beta-SiC, B atom occupying a C lattice site adjacent to a B atom occupying a Si lattice site (B_C–B_Si), 3C polytype, charge +1, spin 1/2, about Cs symmetry, nucleus: Si with 3 C at 1.85 to 1.88 Å and 1 B at 1.99 Å, 1.99 Å from the atom with the most spin, mean of 2 alike by hybrid DFT (HSE06) (remark: probably depends on the cell's size; the isotropic part lacks core polarization) -> smallest-magnitude principal value of the ²⁹Si hyperfine tensor -14.4 MHz, intermediate-magnitude principal value of the ²⁹Si hyperfine tensor 23.2 MHz, silicon-29 hyperfine interaction along the principal axis of strongest coupling 24.6 MHz
beta-Si3N4, Ag interstitial (Ag_i), charge -2, spin 1/2, about Cs symmetry, nucleus: Si with 4 N at 1.69 to 1.75 Å, 3.2 Å from the atom with the most spin, mean of 2 alike by hybrid DFT (HSE06) (remark: this charge is never the stable one; the isotropic part lacks core polarization) -> smallest-magnitude principal value of the ²⁹Si hyperfine tensor -31.3 MHz, intermediate-magnitude principal value of the ²⁹Si hyperfine tensor -31.7 MHz, silicon-29 hyperfine interaction along the principal axis of strongest coupling -37.4 MHz
diamond cubic Si in Fd-3m, Bi on Si's site next to interstitial Si, charge 0, spin 1/2, about Cs symmetry, nucleus: Si with 4 Si at 2.33 to 2.37 Å, 5.27 Å from the atom with the most spin, mean of 2 alike by hybrid DFT (HSE06) (remark: the isotropic part lacks core polarization) -> smallest-magnitude principal value of the ²⁹Si hyperfine tensor -20.8 MHz, intermediate-magnitude principal value of the ²⁹Si hyperfine tensor -21.0 MHz, silicon-29 hyperfine interaction along the principal axis of strongest coupling -25.5 MHz